DFT results

LiZrSe2 (P6_3/mmc)
functional: r2SCAN
D_calc: 5.27 g/cm³
formation energy ΔE_cp relative to the most competing phases: -26 meV/atom
cohesive energy: 4.65 eV per atom

RbBaTiNbO6 (P4mm)
functional: r²SCAN+rVV10
D_calc: 5.78 g/cm³
formation energy ΔE_cp relative to the most competing phases: 26 meV/atom
cohesive energy: 6.29 eV per atom

Ba2SrOs3Ir3B6 (F222)
functional: r2SCAN
D_calc: 10.97 g/cm³
formation energy ΔE_cp relative to the most competing phases: 49 meV/atom
cohesive energy: 6.34 eV per atom
DOS at the Fermi level: 0.32 per eV per atom

CaAl3(NO2)F12 (Cmcm)
functional: r²SCAN+rVV10
D_calc: 2.44 g/cm³
formation energy ΔE_cp relative to the most competing phases: 24 meV/atom
cohesive energy: 5.05 eV per atom

Nb2BC (Cmcm)
functional: r2SCAN
D_calc: 7.52 g/cm³
formation energy ΔE_cp relative to the most competing phases: 33 meV/atom
cohesive energy: 7.40 eV per atom
DOS at the Fermi level: 0.34 per eV per atom

Ti2NbB6 (P6/mmm)
functional: r2SCAN
D_calc: 5.34 g/cm³
formation energy ΔE_cp relative to the most competing phases: -5 meV/atom
cohesive energy: 6.89 eV per atom
DOS at the Fermi level: 0.22 per eV per atom

Heusler ScPd2Al
functional: r2SCAN
D_calc: 7.41 g/cm³
formation energy ΔE_cp relative to the most competing phases: -34 meV/atom
cohesive energy: 4.92 eV per atom
DOS at the Fermi level: 0.46 per eV per atom

Ba3Lu4O9 (R32)
functional: r2SCAN
D_calc: 8.06 g/cm³
formation energy ΔE_cp relative to the most competing phases: 8 meV/atom
cohesive energy: 6.54 eV per atom